Simulation summary

La₃Ni₂S₆ [I4/mmm]
functional: vdW-DF3-opt2
calculated energy band gap: 0.00 eV

TaCu₂In [P4/mmm]
functional: PBEsol
calculated energy band gap: 0.00 eV

C8H9NO [P-1]
functional: r²SCAN+D3(BJ)
calculated energy band gap: 3.64 eV

Ru₅Pt₄ [I4/mmm], +3% uniaxial strain along [110], other dimensions held
functional: PBEsol+DMFT
calculated energy band gap: 0.00 eV